DFT results

Sc4Ag3Al [P4/mmm, tetragonal] by r2SCAN meta-GGA -> partial DOS of Sc 3d states at EF per eV and Sc atom 0.89, partial DOS of Ag 4d states at EF per eV and Ag atom 0.077, partial DOS of Al 3p states at EF per eV and Al atom 0.26
LaCoRhAs2 [P4/nmm, tetragonal] by r2SCAN meta-GGA -> 5d orbital population per La atom (occupied states) 2.2, centroid of the occupied La 5d PDOS (EF = 0) -2.77 eV, 4f orbital population per La atom (occupied states) 0.2, centroid of the occupied La 4f PDOS (EF = 0) -1.69 eV, 3d orbital population per Co atom (occupied states) 7.9, centroid of the occupied Co 3d PDOS (EF = 0) -1.67 eV